First-principles data

* TiFeGe in P-62m: r2SCAN current spin polarization 0.0 %, ω_p,min over all directions 1.71 eV, highest Drude plasma frequency along any direction 2.71 eV, ρλ product 25.5 10⁻¹⁶ Ω m², resistivity–mean free path product along the most favorable axis 16.6 10⁻¹⁶ Ω m², resistivity × electron MFP, worst axis 35.0 10⁻¹⁶ Ω m²
* Zr3Fe8Cd in R3m: r2SCAN current spin polarization 40 %, ω_p,min over all directions 2.11 eV, highest Drude plasma frequency along any direction 2.71 eV, ρλ product 19.9 10⁻¹⁶ Ω m², resistivity–mean free path product along the most favorable axis 18.0 10⁻¹⁶ Ω m², resistivity × electron MFP, worst axis 25.3 10⁻¹⁶ Ω m²
* ZrMnGe in Pnma: r2SCAN current spin polarization 0.0 %, ω_p,min over all directions 1.11 eV, highest Drude plasma frequency along any direction 1.70 eV, ρλ product 58.0 10⁻¹⁶ Ω m², resistivity–mean free path product along the most favorable axis 43.1 10⁻¹⁶ Ω m², resistivity × electron MFP, worst axis 90.2 10⁻¹⁶ Ω m²